When cubic VFeCoBe (F-43m) is calculated with HSE06 hybrid DFT, the calculated bandgap is 1.21 eV. We ran r2SCAN meta-GGA on Pd5AgHg2 (P4/mmm) and found that its B0 is 143 GPa. When monoclinic ZnIn2SeS3 (P2/m) is calculated with r2SCAN+rVV10, the average volume per atom is 23.8 Å^3/atom. When cubic ScTi3C3 (Pm-3m) is calculated with r2SCAN meta-GGA, the formation energy per atom is -0.59 eV atom⁻¹. When monoclinic CaAlNbO5 (Cc) is calculated with r2SCAN meta-GGA, the magnetic moment is 0.00 Bohr magnetons per atom. When rhombohedral Mg2AlNbO6 (R3) (temperature: 300) is calculated with Boltzmann equation in PET-MAD, on a structure that the potential relaxed and DFT didn't, the coherence fraction κC/κL at room temperature (MLIP, BTE) is 5.00 %, the four-phonon scattering fraction for heat-carrying phonons at room temperature (BTE, MLIP) is 3.0 %, the phonon MFP at 50% of cumulative κL at room temperature from the Boltzmann transport equation with an MLIP is 37.6 nm, the lattice contribution to the a-axis thermal conductivity at room temperature (MLFF + BTE) is 8.80 W m-1 K-1, the lattice contribution to the thermal conductivity along b at room temperature (Boltzmann transport, ML interatomic potential) is 8.80 W m-1 K-1 and the c-axis κ_lat at room temperature from Boltzmann transport with a machine-learned force field is 8.14 W m-1 K-1. When a tetragonal ordered Tc2Ge0.5Si0.5(102) slab (P4/mmm) is calculated with DFT (PBEsol), the specific surface energy is 2.42 J/m^2. We ran HSE06 hybrid DFT on AgZn2AlTe4 (I-42m) and found that its calculated bandgap is 2.08 eV. When orthorhombic Mg2TiAlB8 (Pmmm) is calculated with r2SCAN meta-GGA, the modulus of rigidity is 157 GPa and the Young's modulus of elasticity is 368 GPa. We ran r2SCAN meta-GGA on hexagonal Ti2GeN (P6_3/mmc) and found that its root mean square Fermi velocity is 5.20 10⁵ m/s, its ωp,a is 5.88 eV, its ωp (E ∥ b) is 5.88 eV, its intraband plasma frequency for c-axis polarisation is 3.65 eV and its ωp,max/ωp,min is 1.61. When hexagonal HgGe4Si3O12 (P6_3) is calculated with HSE06 hybrid DFT, the magnetic moment is 0.00 Bohr magnetons per atom. When HoCoSi (Pnma) is calculated with DFT (PBEsol), the modulus of rigidity is 71 GPa and the Young's modulus of elasticity is 180 GPa. When a monoclinic In4Bi3(010) slab (P2_1/m) is calculated with r2SCAN+rVV10, the specific surface energy is 0.51 J/m^2. When BeSiN2 (P-42c) is calculated with r2SCAN meta-GGA, the mass density is 3.26 g cm⁻³, the formation energy with respect to competing phases is 6 meV/atom and the cohesive energy is 5.90 eV atom⁻¹. In the lab, BeSiN2 (wurtzite, P63mc) shows a density of 3.24 g/cm³ (X-ray density). We ran TASK on rhombohedral ScBr3 (R-3c) and found that its calculated direct–fundamental bandgap difference (TASK) is 0.02 eV. We ran r2SCAN+rVV10 on CrMo2N6H6 (P63/mcm) and found that its formation energy per atom is -0.50 eV atom⁻¹.